1. aqueous cleavage of the Si-P bond of SiH2(OH)-PH2 (a cluster model of phosphorus-doped silicon) by F⁻ with NH4⁺, 3 further explicit waters, etchant at 1 mol/L, its parts already together, an alternative to the lowest path found, associative path: DLPNO-CCSD(T)/CBS//B3LYP-D4 plus ωB97M-V/SMD solvation (remark: this method missed its lab check) Gibbs energy barrier at 25 °C (largest rise from the reactants or any minimum reached first) 46.8 kJ/mol
2. wet-etch step in which aqueous F⁻ breaks the Al-N bond of the AlN cluster model Al(NH2)2(NH3)-NHAl(NH2)2(NH3), 3 further explicit waters, etchant at 1 mol/L, an alternative to the lowest path found, a path on which the metal first binds the new group: r2SCAN-D4/SMD//B3LYP-D4 (remark: this method missed its lab check; the metal has fewer neighbors than in many solids, so may react far more easily than its film; the metal may hold too few waters; ωB97M-V's barriers on metals are below measured ones; forms with a further bridge, which can be much lower, were left out) Gibbs energy barrier at 25 °C (largest rise from the reactants or any minimum reached first) 64.8 kJ/mol
3. H3O⁺-promoted hydrolysis of the Si–N bond of the Si3N4 model cluster Si(NH2)2(OH)-NHSiH3 in water, 4 further explicit waters, etchant at 1 mol/L, a second alternative to the lowest path found, associative path: ωB97M-V/SMD//B3LYP-D4 (remark: this method missed its lab check; ωB97M-V's Si-N barriers are far below those from measured etch rates) Gibbs energy barrier at 25 °C (largest rise from the reactants or any minimum reached first) 72.3 kJ/mol
4. the aqueous cleavage of the Si-Sn bond of SiH2(OH)-SnH3 (a cluster model of SiGeSn) by HF2⁻, 3 further explicit waters, etchant at 1 mol/L, an alternative to the lowest path found, direct path with no adduct: ωB97M-V/C-PCM//B3LYP-D4 (remark: this method missed its lab check) Gibbs energy barrier at 25 °C (largest rise from the reactants or any minimum reached first) 59.9 kJ/mol
5. the aqueous cleavage of the Ge-Ge bond of GeH2-Ge on an edge of a ten-atom cage cut from germanium and capped with H, as on a (100) face (a cluster model of germanium) by F⁻, 3 further explicit waters, etchant at 1 mol/L, direct path with no adduct: ωB97M-V/SMD//B3LYP-D4 (remark: this method missed its lab check; ωB97M-V's barriers for Ge and SiGe are far above those from measured etch rates) Gibbs energy barrier at 25 °C (largest rise from the reactants or any minimum reached first) 154.9 kJ/mol, log10 of the Eyring rate per bond in s⁻¹ (25 °C, 1 mol/L of etchant) -14.3, log10 of the second-order Eyring rate constant per bond in L mol⁻¹ s⁻¹ (25 °C, dilute limit) -14.3
6. the aqueous cleavage of the In-O bond of In(OH)2(H2O)-OIn(OH)2(H2O) (a cluster model of In2O3) by NH3, 3 further explicit waters, etchant at 1 mol/L, an alternative to the lowest path found, a path on which the metal first binds the new group: ωB97M-V/C-PCM//B3LYP-D4 (remark: this method missed its lab check; the metal has fewer neighbors than in many solids, so may react far more easily than its film; the metal may hold too few waters; ωB97M-V's barriers on metals are below measured ones; forms with a further bridge, which can be much lower, were left out) Gibbs energy barrier at 25 °C (largest rise from the reactants or any minimum reached first) 61.8 kJ/mol
7. aqueous cleavage of the Si-O bond of Si(OH)2-O in the ring Si(OH)2O(SiH2O)4 (a cluster model of SiO2) by H2PO4⁻, 3 further explicit waters, etchant at 1 mol/L, an alternative to the lowest path found, associative path: PBE0-D3(BJ)/SMD//B3LYP-D4 (remark: this method missed its lab check) Gibbs energy barrier at 25 °C (largest rise from the reactants or any minimum reached first) 63.2 kJ/mol
8. In-O bond breaking by H2SO4(aq) in In2O3 modeled as an In(OH)2(H2O)-OIn(OH)2(H2O) cluster, 3 further explicit waters, etchant at 1 mol/L, its parts already together, an alternative to the lowest path found, a path on which the metal first binds the new group: ωB97M-V/SMD//B3LYP-D4 (remark: this method missed its lab check; the metal has fewer neighbors than in many solids, so may react far more easily than its film; the metal may hold too few waters; ωB97M-V's barriers on metals are below measured ones; forms with a further bridge, which can be much lower, were left out) Gibbs energy barrier at 25 °C (largest rise from the reactants or any minimum reached first) 60.9 kJ/mol
9. aqueous oxidation of the Si-H bond of SiH2(CH3)-H (a cluster model of hydrogen-rich SiC or SiCO) by peracetic acid, 3 further explicit waters, etchant at 1 mol/L, multistep oxidation: r2SCAN-D4/SMD//B3LYP-D4 (remark: this method missed its lab check) Gibbs energy barrier at 25 °C (largest rise from the reactants or any minimum reached first) 118.5 kJ/mol, log10 of the Eyring rate per bond in s⁻¹ (25 °C, 1 mol/L of etchant) -8.0
10. GeH2F–SiH3 + H2O (aqueous Ge–Si cleavage, SiGe cluster model), 3 further explicit waters, in pure water, an alternative to the lowest path found, associative path: LC-ωPBE-D3(BJ)/SMD//B3LYP-D4 (remark: this method missed its lab check; rough, as a constrained structure stands in for a saddle; ωB97M-V's barriers for Ge and SiGe are far above those from measured etch rates) Gibbs energy barrier at 25 °C (largest rise from the reactants or any minimum reached first) 175.5 kJ/mol
11. scission of the Si-N bond of Si(NHSiH3)2(NH2)-NHSiH3 (a Si3N4 model cluster) by H2PO4⁻ in aqueous solution, 3 further explicit waters, etchant at 1 mol/L, associative path: ωB97M-V/C-PCM//B3LYP-D4 (remark: this method missed its lab check; ωB97M-V's Si-N barriers are far below those from measured etch rates) Gibbs energy barrier at 25 °C (largest rise from the reactants or any minimum reached first) 50.7 kJ/mol, log10 of the Eyring rate per bond in s⁻¹ (25 °C, 1 mol/L of etchant) 3.9
12. Ta-O bond breaking by H3PO4(aq) in Ta2O5 modeled as a TaO(OH)2-OTaO(OH)2 cluster, 3 further explicit waters, etchant at 1 mol/L, a path on which the metal first binds the new group: LC-ωPBE-D3(BJ)/SMD//B3LYP-D4 (remark: this method missed its lab check; the metal has fewer neighbors than in many solids, so may react far more easily than its film; the metal may hold too few waters; ωB97M-V's barriers on metals are below measured ones; forms with a further bridge, which can be much lower, were left out) Gibbs energy barrier at 25 °C (largest rise from the reactants or any minimum reached first) 60.2 kJ/mol
13. Si-O bond-breaking step in wet etching of low-k OSG (modeled by the Si(CH3)(OH)2-OSiH3 cluster) by aqueous F⁻, 1 further explicit water, etchant at 1 mol/L, associative path: LC-ωPBE-D3(BJ)/SMD//B3LYP-D4 (remark: this method missed its lab check; with so few waters the barrier may be far off) Gibbs energy barrier at 25 °C (largest rise from the reactants or any minimum reached first) 47.1 kJ/mol, log10 of the Eyring rate per bond in s⁻¹ (25 °C, 1 mol/L of etchant) 4.5
14. In–O bond cleavage in InCl2(H2O)-OIn(OH)2(H2O) (a cluster model of In2O3) by HF2⁻ in aqueous solution, 3 further explicit waters, etchant at 1 mol/L, a path on which the metal first binds the new group: LC-ωPBE-D3(BJ)/SMD//B3LYP-D4 (remark: this method missed its lab check; the metal has fewer neighbors than in many solids, so may react far more easily than its film; the metal may hold too few waters; ωB97M-V's barriers on metals are below measured ones; forms with a further bridge, which can be much lower, were left out) Gibbs energy barrier at 25 °C (largest rise from the reactants or any minimum reached first) 41.8 kJ/mol, log10 of the Eyring rate per bond in s⁻¹ (25 °C, 1 mol/L of etchant) 5.5
15. the aqueous oxidation of the Ge-Ge bond of Ge(OH)F2-GeH3 (a cluster model of germanium) by H2O2, 3 further explicit waters, etchant at 1 mol/L, multistep oxidation: ωB97M-V/C-PCM//B3LYP-D4 (remark: this method missed its lab check; B3LYP-D4 and ωB97M-V disagree, so the saddle may be misplaced; a lower path may exist; ωB97M-V's barriers for Ge and SiGe are far above those from measured etch rates) Gibbs energy barrier at 25 °C (largest rise from the reactants or any minimum reached first) 106.1 kJ/mol, log10 of the Eyring rate per bond in s⁻¹ (25 °C, 1 mol/L of etchant) -5.8
16. aqueous Si-N bond-breaking etch reaction between two HF molecules and the Si(NH2)2(OH)-N(SiH3)2 cluster model of SiN_x, 3 further explicit waters, etchant at 1 mol/L, its parts already together, an alternative to the lowest path found, associative path: PBE0-D3(BJ)/SMD//B3LYP-D4 (remark: this method missed its lab check; the vibrations don't confirm a saddle; ωB97M-V's Si-N barriers are far below those from measured etch rates) Gibbs energy barrier at 25 °C (largest rise from the reactants or any minimum reached first) 80.1 kJ/mol
17. Al-N bond breaking by HF(aq) in AlN modeled as an AlF2(H2O)-NHAl(OH)2(H2O) cluster, 3 further explicit waters, etchant at 1 mol/L, a path on which the metal first binds the new group: r2SCAN-D4/SMD//B3LYP-D4 (remark: this method missed its lab check; the metal has fewer neighbors than in many solids, so may react far more easily than its film; the metal may hold too few waters; ωB97M-V's barriers on metals are below measured ones; forms with a further bridge, which can be much lower, were left out) Gibbs energy barrier at 25 °C (largest rise from the reactants or any minimum reached first) 46.6 kJ/mol, log10 of the Eyring rate per bond in s⁻¹ (25 °C, 1 mol/L of etchant) 4.6
18. the aqueous cleavage of the Si-C bond of Si(OH)3-CH2F (a cluster model of a low-k film, as made or after a plasma) by OH⁻, 3 further explicit waters, etchant at 1 mol/L, associative path: ωB97M-V/C-PCM//B3LYP-D4 (remark: this method missed its lab check) Gibbs energy barrier at 25 °C (largest rise from the reactants or any minimum reached first) 94.1 kJ/mol, log10 of the Eyring rate per bond in s⁻¹ (25 °C, 1 mol/L of etchant) -3.7
19. the aqueous cleavage of the Si-H bond of SiH(SiH3)(OH)-H (a cluster model of silicon) by water, 3 further explicit waters, in pure water, associative path: r2SCAN-D4/SMD//B3LYP-D4 (remark: this method missed its lab check) Gibbs energy barrier at 25 °C (largest rise from the reactants or any minimum reached first) 80.1 kJ/mol, log10 of the Eyring rate per bond in s⁻¹ (25 °C, in pure water) -1.2
20. aqueous cleavage of the Si-C bond of Si(OH)F2-CH2SiH3 (a cluster model of SiC or SiCO) by HF with H3O⁺, 3 further explicit waters, etchant at 1 mol/L, its parts already together, an alternative to the lowest path found, associative path: ωB97M-V/SMD//B3LYP-D4 (remark: this method missed its lab check) Gibbs energy barrier at 25 °C (largest rise from the reactants or any minimum reached first) 154.2 kJ/mol
21. Si-Si cleavage step of SiGe etching by aqueous HF (modeled with the SiF3-Si(SiH3)2GeH3 cluster), 3 further explicit waters, etchant at 1 mol/L, associative path: ωB97M-V/C-PCM//B3LYP-D4 (remark: this method missed its lab check; B3LYP-D4 and ωB97M-V disagree, so the saddle may be misplaced) Gibbs energy barrier at 25 °C (largest rise from the reactants or any minimum reached first) 112.9 kJ/mol, log10 of the Eyring rate per bond in s⁻¹ (25 °C, 1 mol/L of etchant) -7.0
22. the aqueous oxidation of the Si-Si bond of SiH3-SiH3 (a cluster model of silicon) by HO2⁻, 2 further explicit waters, etchant at 1 mol/L, an alternative to the lowest path found, multistep oxidation: DLPNO-CCSD(T)/CBS//B3LYP-D4 plus ωB97M-V/SMD solvation (remark: this method missed its lab check) Gibbs energy barrier at 25 °C (largest rise from the reactants or any minimum reached first) 50.2 kJ/mol
23. aqueous cleavage of the Si-O bond of Si(OSiH3)2(O⁻)-OSiH3 (a cluster model of SiO2 in an alkali) by HF, 3 further explicit waters, etchant at 1 mol/L, associative path: ωB97M-V/C-PCM//B3LYP-D4 (remark: this method missed its lab check) Gibbs energy barrier at 25 °C (largest rise from the reactants or any minimum reached first) 44.4 kJ/mol, log10 of the Eyring rate per bond in s⁻¹ (25 °C, 1 mol/L of etchant) 5.0
24. the aqueous cleavage of the Sc-O bond of ScCl2(H2O)-OSc(OH)2(H2O) (a cluster model of Sc2O3) by H2O2 (keeping its O-O bond), 3 further explicit waters, etchant at 1 mol/L, an alternative to the lowest path found, a path on which the metal first binds the new group: PBE0-D3(BJ)/SMD//B3LYP-D4 (remark: this method missed its lab check; the metal has fewer neighbors than in many solids, so may react far more easily than its film; the metal may hold too few waters; ωB97M-V's barriers on metals are below measured ones; forms with a further bridge, which can be much lower, were left out) Gibbs energy barrier at 25 °C (largest rise from the reactants or any minimum reached first) 44.6 kJ/mol